Within GGA-PBEsol, PtV3TiZr (R3m) is found to have an electronic density of states near the Fermi level (within about 0.2 eV) of 0.858 states/eV per atom.